{"compound": "wurtzite ZnO", "space_group": "P63mc", "system": "Ag on Zn's site next to a vacancy of O, charge 0, spin 1/2, about Cs symmetry, nucleus: Zn with 3 O at 1.93 to 1.94 Å, 2.79 Å from the atom with the most spin", "method": "PBEsol on HSE06 geometries", "remark": "this charge is never the stable one", "⁶⁷Zn quadrupolar coupling constant CQ [MHz]": 38.7, "Voronoi spin population of the atom [electrons]": 0.095}
{"compound": "InGaZnO₄ (IGZO)", "space_group": "P2/m", "system": "Li_Zn–Zn_Ga complex, Ga and Zn ordered in rows, charge -1, spin 1/2, about C1 symmetry, nucleus: Zn with 5 O at 1.98 to 2.24 Å, part of the defect, 2.01 Å from the atom with the most spin", "method": "PBEsol on HSE06 geometries", "⁶⁷Zn quadrupolar coupling constant CQ [MHz]": 5.82, "Voronoi spin population of the atom [electrons]": 0.003}
{"compound": "wurtzite aluminum nitride", "system": "Mg_Al–Zn_Al complex, charge +1, spin 3/2, about C1 symmetry, nucleus: Zn with 4 N at 1.92 to 2.07 Å, part of the defect, 4.92 Å from the atom with the most spin", "method": "PBEsol on HSE06 geometries", "remark": "the ground state is unsure", "⁶⁷Zn quadrupolar coupling constant CQ [MHz]": -23.9, "Voronoi spin population of the atom [electrons]": 0.121}
{"compound": "α-alumina", "system": "Zn_Al–Cuᵢ complex, charge +1, spin 1/2, about C1 symmetry, nucleus: Zn with 6 O at 1.93 to 2.13 Å and 1 Cu at 2.18 Å, part of the defect, 2.18 Å from the atom with the most spin", "method": "PBEsol on HSE06 geometries", "⁶⁷Zn quadrupolar coupling constant CQ [MHz]": -4.34, "Voronoi spin population of the atom [electrons]": 0.000}